## reaction SiN(C(CH3)(NCH(CH3)2))(CH(CH3)2)* → iPr-amd* + Si* on Ni-terminated δ-Ni2Si(100) (axes b < a < c), iPr-amd: N,N'-diisopropylacetamidinate
RPBE//rev-vdW-DF2 results
remark: the surface itself rearranges
transition-state energy relative to the adsorbed reactant: 1.36 eV

## the reaction SiI2CH2CHCH2* → CH2CHCH2* + SiI2* on Si-terminated NiSi2(111)
RPBE//rev-vdW-DF2 results
remark: a reactant or product has no intact minimum; further bonds break past the saddle
transition-state energy relative to the adsorbed reactant: 1.03 eV

## *CH$_3$CHCHC → *CH$_2$CHCHC + *H over Ir(111)
rev-vdW-DF2 results
remark: this method missed its lab check
transition-state energy relative to the adsorbed reactant: 0.66 eV

## the reaction SiH2N(CH3)2* → N(CH3)2* + SiH2* on Si-terminated TaSi2(10-12)
rev-vdW-DF2 results
remark: this method missed its lab check; the barrier may be too low, as DFT didn't follow the whole path
transition-state energy relative to the adsorbed reactant: 0.53 eV

## the reaction (CH3)3CNH2* → (CH3)3CNH* + H* on Si-terminated tetragonal WSi2(112)
r2SCAN+rVV10//rev-vdW-DF2 results
remark: the same calculation in rev-vdW-DF2 missed its lab check
transition-state energy relative to the adsorbed reactant: 1.09 eV
TS energy vs. gas-phase reactant: -0.48 eV

## the reaction CH3CHNCH3* → CH3CNCH3* + H* on Si-terminated MnP-type RhSi(011) (axes b < a < c)
RPBE//rev-vdW-DF2 results
transition-state energy relative to the adsorbed reactant: 0.91 eV
TS energy vs. gas-phase reactant: 0.28 eV

## reaction Ru(cymene)(chd)* → Ru(cyclo[CH2CHCHCHCHCH])(cymene)* + H* on Ru(0001), chd: 1,3-cyclohexadiene, cymene: p-cymene
optB88-vdW//rev-vdW-DF2 results
remark: the same calculation in rev-vdW-DF2 missed its lab check
transition-state energy relative to the adsorbed reactant: 0.75 eV
TS energy vs. gas-phase reactant: -1.01 eV

## CCCC(ads) → CCC(ads) + C(ads) on Al-terminated Al$_3$Ta(110)
optB88-vdW//rev-vdW-DF2 results
remark: the same calculation in rev-vdW-DF2 missed its lab check
transition-state energy relative to the adsorbed reactant: 1.51 eV